Simulation summary

G0W0@r2SCAN (with r2SCAN's spin-orbit coupling added) run on ZnMg₂O₃ in Immm, No. 71 finished: calculated least direct gap by G0W0 with spin-orbit coupling = 6.36 eV